| formula | space group | functional | result |
|---|---|---|---|
| Ba₃HgCrO₆ | C2/c | PBE+U | calculated gap between filled and empty bands at the mesh's k-points, which can be wider than the band gap (0 if under 0.1 eV) 0.97 eV |
| AsTaBr₈ | P2/m | PET-OMat-S+D3(BJ) (machine-learned potential) | bulk modulus 15 GPa |